The etch step *TaOF2 + *F → TaOF3(g) (the Ta is an adatom, and takes F from the terrace) on F-covered Ta(110) (3.3 F atoms per nm² on the terrace) (in-plane supercell area: 1.23 nm2) was studied in r2SCAN+rVV10, where its tantalum-fluorine distance in the transition-state geometry, for the bond that forms equals 2.50 Å, its Ta-F interatomic distance at the saddle point, shorter of two bonds the reaction breaks equals 2.67 Å, its Ta–F distance at the saddle point, longer of two bonds broken by the reaction equals 3.94 Å and its lower bound on the magnitude of the transition-state imaginary frequency equals 171 1/cm.